When Ba$_{3}$SrGe$_{2}$S$_{8}$ (Pm) (on the lattice of Ba3SrGe2Se8) is calculated with B3LYP, the calculated E$_{g}$ is 3.8 eV.
We ran SevenNet-0+D3(BJ) (machine-learned potential) on CuSCO$_{3}$F$_{3}$ (R-3) and found that its highest Γ-point phonon frequency of the simulation cell is 1119 1/cm.
We ran MACE-MPA-0 (machine-learned potential) on Ca4SnTe5 (I4/mmm) (remark: without LO-TO splitting) and found that its highest-frequency Γ mode without LO–TO splitting is 167 1/cm.
We ran r2SCAN on ZrZn (P4/mmm) and found that its E$_{f}$ is -0.3 eV/atom.
We ran revPBE0 on Hg$_{5}$Se$_{4}$Te (R3m) and found that its calculated E$_{g}$ is 0.0 eV.
We ran PET-OMat-S+D3(BJ) (machine-learned potential) on AsTeCl (C2/m) and found that its average volume per atom is 27 A^3/atom.
We ran r2SCAN on TaNbGe (Fmmm) (+2% uniaxial strain along [001]) and found that its a is 5.229 Å, its b lattice parameter is 8.732 Å, its unit-cell parameter c is 8.949 Å, its volumetric mass density is 11.27 g/cc, its average nearest-neighbour interatomic distance is 2.662 Å and its d$_{min}$(Ta–first shell) is 2.670 Å.
We ran PBEsol on Hg2SnSiAs4 (I-42m) and found that its density of states within about 0.2 eV of the Fermi energy is 0.132 states/eV per atom, its G$_{VRH}$ is 22.63 GPa, its VRH Young's modulus is 60.32 GPa, its c$_{11}$ is 78.40 GPa, its c$_{12}$ is 49.37 GPa and its c$_{13}$ is 50.50 GPa.